Calculated properties

formula & case & functional & remark & result \\
\hline
SiMe2(NMe2)2 adsorbed on α-cristobalite SiO2(101) with 4.9 F per nm² & not dissociated, surface concentration 0.61E14 cm-2 & RPBE-D3//r²SCAN+rVV10 & not checked against measurements & adsorption energy (negative if bound) -0.39 eV \\
HBr on β-Si$_{3}$N$_{4}$(0001) terminated by 6.0 Si-H plus 6.0 NH per nm² & not dissociated, surface concentration 0.67E14 cm-2 & r²SCAN+rVV10 & not checked against measurements; at best metastable, as a reacted form is lower in r2SCAN+rVV10 & adsorption energy (negative if bound) -0.35 eV \\
SiF4 adsorbed on bare hexagonal La2O3(0001) & coverage 0.83 per nm², intact & RPBE-D3//r²SCAN+rVV10 & not checked against measurements & adsorption energy (negative if bound) -1.23 eV \\
hexafluorobutadiene adsorbed on GaN(0001), with OH on three in four of the top Ga atoms and H2O on the rest & not dissociated, surface concentration 0.95E14 cm-2 & RPBE-D3//r²SCAN+rVV10 & not checked against measurements; the slab has an unscreened polarization field; the surface is metastable, as it has a lower form; at best metastable, as a reacted form is lower in r2SCAN+rVV10 & adsorption energy (negative if bound) -0.28 eV \\
octafluorocyclobutane adsorbed on bare Pd(111) & not dissociated, surface concentration 0.95E14 cm-2 & vdW-DF2 & the same calculation in r2SCAN+rVV10 missed its lab check & adsorption energy (negative if bound) -0.34 eV \\
Ni(Me-amd)2 adsorbed on Al-terminated NiAl(100) & Me-amd: N,N'-dimethylacetamidinate & optB88-vdW//rev-vdW-DF2 & the same calculation in rev-vdW-DF2 missed its lab check; some starts fell apart, so it may be short-lived & adsorption energy (negative if bound) -6.45 eV; formation energy (against Ni(s), CH4(g), NH3(g) and H2(g)) 3.76 eV \\
RuCl4 adsorbate on RuSi(110) in the CsCl structure, terminated by both Ru and Si, carrying 14.4 preadsorbed Si per nm² & surface cell area 0.97 nm² & optB88-vdW//rev-vdW-DF2 & the same calculation in rev-vdW-DF2 missed its lab check on clean surfaces & adsorption energy (negative if bound) -4.23 eV; change in adsorption energy from the clean surface (positive if weaker) 0.04 eV \\
adsorbed SiH$_{3}$N(CH$_{3}$)$_{2}$ on Si-terminated TaSi$_{2}$(10$\bar{1}$2) carrying 7.9 pre-adsorbed Cl per nm² & 1.53 nm² surface supercell & r²SCAN+rVV10//rev-vdW-DF2 & the same calculation in rev-vdW-DF2 missed its lab check on clean surfaces; the surface itself rearranges; the layer rearranges into a higher form than its reference, and a lower one may exist; an adsorbed state may be short-lived; it may split as it lands; the layer has a lower arrangement that the search missed; may include a further rebuilding of the surface & adsorption energy (negative if bound) -0.58 eV; change in adsorption energy from the clean surface (positive if weaker) 1.24 eV \\
SiH$_{2}$Cl$_{2}$ adsorbate on CoSi$_{2}$(111) (Si termination) precovered with diisopropylacetamidinate at 1.3 nm⁻² & 1.49 nm² cell, iPr-amd: N,N'-diisopropylacetamidinate & optB88-vdW//rev-vdW-DF2 & the same calculation in rev-vdW-DF2 missed its lab check on clean surfaces & adsorption energy (negative if bound) -0.51 eV \\
RhCl3 adsorbed on the Si-terminated (011) surface of MnP-type RhSi (axes b < a < c) with 15.2 H per nm² adsorbed beforehand & surface cell area 1.58 nm² & RPBE//rev-vdW-DF2 & the same calculation in rev-vdW-DF2 missed its lab check on clean surfaces; an adsorbed state may be short-lived & adsorption energy (negative if bound) -2.37 eV \\
H2O2 adsorbed on bare bixbyite Y2O3(111) & coverage 0.52 per nm², intact & r²SCAN+rVV10 & at best metastable, as a reacted form is lower in r2SCAN+rVV10 & adsorption energy (negative if bound) -1.37 eV \\
N$_{2}$/Ni(111), clean surface & not dissociated, surface concentration 1.20E14 cm-2 & RPBE & the same calculation in r2SCAN+rVV10 missed its lab check & adsorption energy (negative if bound) -0.14 eV \\
SiH(NMe2)3 adsorbed on hydroxylated β-Ga2O3(010), with 5.8 terminal OH and 5.8 bridging OH per nm² & not dissociated, surface concentration 0.73E14 cm-2 & RPBE-D3//r²SCAN+rVV10 & not checked against measurements & adsorption energy (negative if bound) -0.90 eV \\
Al(CH3)2Cl adsorbed on Al-terminated RuAl(100) precovered with 1.9 dmbd per nm² & 1.61 nm² cell, dmbd: 2,3-dimethylbutadiene & rev-vdW-DF2 & this method missed its lab check on clean surfaces & adsorption energy (negative if bound) -1.59 eV \\
(CH3)2NNH2 adsorbed on the Mo(110) surface precovered with 5.3 × 10^14 I atoms/cm² & surface cell area 1.12 nm² & rev-vdW-DF2 & this method missed its lab check on clean surfaces & adsorption energy (negative if bound) -0.95 eV; change in adsorption energy from the clean surface (positive if weaker) 0.82 eV \\
MoF$_{6}$ adsorbed on Si$_{0.5}$Ge$_{0.5}$(100) with OH on the Si and H on the Ge of each dimer, on alternate sides of the row & not dissociated, surface concentration 0.82E14 cm-2 & r²SCAN+rVV10 & not checked against measurements; the gap nearly closes, so it's sensitive to the cell and method; one random arrangement of the alloy; at best metastable, as a reacted form is lower in r2SCAN+rVV10 & adsorption energy (negative if bound) -0.96 eV \\
(CH$_{3}$)$_{3}$CNH$_{2}$ on the hfac-covered Rh(111) surface (1.3 hfac nm⁻²) & 1.57 nm² cell, hfac: hexafluoroacetylacetonate & rev-vdW-DF2 & this method missed its lab check on clean surfaces & adsorption energy (negative if bound) -1.86 eV \\
ClF$_{3}$ on hydroxylated monoclinic HfO$_{2}$(001) with 7.6 bridging OH per nm² & not dissociated, surface concentration 0.95E14 cm-2 & RPBE-D3//r²SCAN+rVV10 & not checked against measurements; partly dissociated, with a bond stretched by over 18%; at best metastable, as a reacted form is lower in r2SCAN+rVV10 & adsorption energy (negative if bound) -0.93 eV \\
Mo(C6H6)2 adsorbed on Ru(0001), with a quarter layer of O in hcp hollows (2×2) & coverage 0.99 per nm², intact & r²SCAN+rVV10 & not checked against measurements; partly dissociated, with a bond stretched by over 18%; at best metastable, as a reacted form is lower in r2SCAN+rVV10; a bond of the surface opens & adsorption energy (negative if bound) -2.01 eV \\
adsorbed AlH$_{3}$ on Al-terminated Al$_{3}$Ta(110) carrying 17.9 pre-adsorbed Ta per nm² & 1.4 nm² surface supercell & optB88-vdW//rev-vdW-DF2 & the same calculation in rev-vdW-DF2 missed its lab check on clean surfaces; an adsorbed state may be short-lived & adsorption energy (negative if bound) -3.74 eV; change in adsorption energy from the clean surface (positive if weaker) -1.66 eV \\
HNMe2 adsorbed on bare diamond(100), with symmetric dimers (2×1) & not dissociated, surface concentration 0.99E14 cm-2 & r²SCAN+rVV10 & this method missed its lab check; electrons probably enter the slab's conduction band, so it's sensitive to the cell and method & adsorption energy (negative if bound) -1.08 eV \\
adsorbed Al(CH$_{3}$)$_{3}$ on CoAl(110) (mixed Al/Co termination, CH$_{2}$CHCH$_{2}$ precoverage 3.3 nm⁻²) & 0.91 nm² surface supercell & r²SCAN+rVV10//rev-vdW-DF2 & the same calculation in rev-vdW-DF2 missed its lab check on clean surfaces; the slab's lower magnetic state isn't used & adsorption energy (negative if bound) -1.25 eV \\
Cl/WSi$_{2}$(112) (tetragonal, Si termination, F precoverage 9.6 nm⁻²) & 1.24 nm² surface supercell & r²SCAN+rVV10//rev-vdW-DF2 & the same calculation in rev-vdW-DF2 missed its lab check on clean surfaces; the surface itself rearranges; the layer rearranges into a higher form than its reference, and a lower one may exist; may include a further rebuilding of the surface & adsorption energy (negative if bound) -3.33 eV; change in adsorption energy from the clean surface (positive if weaker) 0.60 eV \\
F2 adsorbed on chlorinated rutile TiO2(110), with 2.6 terminal Cl and 2.6 bridging Cl per nm² & coverage 0.87 per nm², intact & ωB97M-V//r²SCAN+rVV10 & not checked against measurements; depends on the slab's thickness; at best metastable, as a reacted form is lower in r2SCAN+rVV10 & adsorption energy (negative if bound) -0.13 eV \\
AlH3(N(CH3)3) adsorbed on Al/Sc-terminated Al3Sc(111) precovered with 7.7 Br per nm² & 1.16 nm² cell & optB88-vdW//rev-vdW-DF2 & the same calculation in rev-vdW-DF2 missed its lab check on clean surfaces; an adsorbed state may be short-lived; only a state on top of the layer, and a chemisorbed one may have been missed; it may split as it lands & adsorption energy (negative if bound) -0.53 eV \\
MoO2 adsorbed on Si-terminated Mo3Si(110) precovered with 14.8 Si per nm² & 1.35 nm² cell & rev-vdW-DF2 & this method missed its lab check on clean surfaces; the surface itself rearranges; a ligand has nearly left the adsorbed molecule; the layer has a lower arrangement that the search missed & adsorption energy (negative if bound) -5.19 eV; change in adsorption energy from the clean surface (positive if weaker) 0.64 eV \\
CO$_{2}$ on a fluorinated rutile SnO$_{2}$(110) slab with 4.7 terminal and 4.7 bridging F per square nanometre & not dissociated, surface concentration 0.78E14 cm-2 & rev-vdW-DF2//r²SCAN+rVV10 & not checked against measurements; depends on the slab's thickness & adsorption energy (negative if bound) -0.22 eV \\
GaMe3 adsorbed on bare α-Al2O3(1-102) & not dissociated, surface concentration 0.82E14 cm-2 & HSE06-D3//r²SCAN+rVV10 & not checked against measurements & adsorption energy (negative if bound) -1.95 eV \\
HNMe2 adsorbed on bare Si(111), with adatoms and rest atoms (2×2) & not dissociated, surface concentration 0.65E14 cm-2 & r²SCAN+rVV10 & this method missed its lab check & adsorption energy (negative if bound) -1.36 eV \\
Ni(dmap)2 adsorbed on Ni/Si-terminated NiSi(111) precovered with 3.9 CH3 per nm² & 1.54 nm² cell, dmap: 1-dimethylamino-2-propoxide & optB88-vdW//rev-vdW-DF2 & the same calculation in rev-vdW-DF2 missed its lab check on clean surfaces; a bond is so stretched that an adsorbate may be little more than its pieces & adsorption energy (negative if bound) -2.86 eV \\
CHF3 adsorbed on Ge(100)-(2×1), with one OH and one H on each dimer, and every OH on the same side of the row & coverage 0.78 per nm², intact & HSE06-D3//r²SCAN+rVV10 & not checked against measurements & adsorption energy (negative if bound) -0.30 eV \\
CpH adsorbed on Ni-terminated δ-Ni2Si(100) (axes b < a < c) precovered with 15.3 Si per nm² & 1.05 nm² surface supercell & RPBE//rev-vdW-DF2 & the same calculation in rev-vdW-DF2 missed its lab check on clean surfaces & adsorption energy (negative if bound) -0.34 eV; change in adsorption energy from the clean surface (positive if weaker) 0.65 eV \\